Computed values

According to r2SCAN, the Zr_Al substitution at the CSL Σ9 (221)[1-10] symmetric tilt boundary in NiAl (CsCl structure) (one solute atom per 0.74 nm²) (remark: not checked against measurements; the cut leaves faces that lie above the crystal's plain ones) has a Rice-Wang change in work of separation per solute atom, solute left in its as-cleaved position (negative if embrittling) of -0.03 eV, a Δ(2γ_int), solute left at its as-cleaved site of -0.01 J/m2 and a free-surface segregation energy ΔE_seg^FS in NiAl, relative to the solute on a substitutional bulk site, with the solute where cleavage leaves it (negative = segregation favored) of -1.19 eV.

According to r2SCAN, Cl at the coincidence boundary between Rh (111) and Ti (0001) (one solute atom per 1.00 nm², matched at 16:13 surface cells, rotated by 13.9°, Ti strained by 1.6% and 1.6%) (remark: this method missed its lab check; an idealized interface, with no sites tried inside the Ti; a lower, rearranged form isn't counted; the conductor would break within itself first) has a solute-induced change in the work of separation per solute atom in the Rice-Wang model, solute on the Rh side after fracture (negative = embrittling) of -4.15 eV and a ΔW_sep (solute on the Rh fracture surface) of -0.66 J/m2.

At the r2SCAN level, Cl at the coincidence boundary between Ir (111) and Ti (0001) (one solute atom per 1.02 nm², matched at 16:13 surface cells, rotated by 13.9°, Ti strained by 2.7% and 2.7%) (remark: this method missed its lab check; an idealized interface, with no sites tried inside the Ti; the interface's composition is only metastable; a lower structure may exist; a lower, rearranged form isn't counted; the conductor would break within itself first) shows a solute-induced change in the work of separation per solute atom in the Rice-Wang model, solute on the Ti side after fracture (negative = embrittling) of -6.21 eV and a ΔW_sep (solute on the Ti fracture surface) of -0.97 J/m2.

At the PBEsol level, interstitial H at the coincidence interface of NiAl(110) with Ru(0001) (one solute atom per 0.93 nm², matched at 8:15 surface cells, rotated by 30°, Ru strained by -0.2% and -2.2%) (remark: the same calculation in r2SCAN missed its lab check; an idealized interface, with no sites tried inside the Ru; the conductor would break within itself first) shows a free-surface minus interface segregation energy per solute atom (Rice-Wang, negative = embrittling), with the solute on the NiAl fracture surface of -0.47 eV.

According to RPBE, Re at the bcc Mo Σ19 (116)[1-10] symmetric tilt boundary (one solute atom per 0.61 nm²) (remark: only its sign in r2SCAN was checked against measurements) has a Rice-Wang change in work of separation per solute atom, solute left in its as-cleaved position (negative if embrittling) of 0.59 eV.

At the RPBE level, P at the fcc Cu Σ17(410)[001] symmetric tilt grain boundary (one solute atom per 0.79 nm²) (remark: only its sign in r2SCAN was checked against measurements) shows a Rice-Wang change in work of separation per solute atom, solute left in its as-cleaved position (negative if embrittling) of -0.65 eV.

At the r2SCAN level, P at the Σ5 (001) twist grain boundary in fcc Ir (one solute atom per 0.74 nm²) (remark: only its sign was checked against measurements) shows a Rice-Wang change in work of separation per solute atom, solute left in its as-cleaved position (negative if embrittling) of -2.12 eV and a Δ(2γ_int), solute left at its as-cleaved site of -0.46 J/m2.

According to r2SCAN, Co at the Σ5 symmetric tilt grain boundary on the (310) plane with [001] tilt axis in fcc Rh (one solute atom per 0.91 nm²) (remark: only its sign was checked against measurements) has a Rice-Wang change in cleavage work per impurity atom (negative when embrittling), impurity at its minimum-energy site on either cleaved surface of -0.27 eV and a ΔW_sep per unit area with the solute on its preferred fracture surface, at the most stable site of -0.05 J/m2.